Compound; Symmetry; Case; Method; Result
TaTiCN; R3m; (11-20) slab, 9.2 Å film; DFT (r2SCAN); WF 3.5 eV
ZnCuNiZr; F-43m; neutral Cu vacancy, 32-atom cell; DFT (r2SCAN); "average outward movement of the atoms coordinating the defect site -0.079 angstrom; largest displacement magnitude among host-lattice atoms 0.234 angstrom"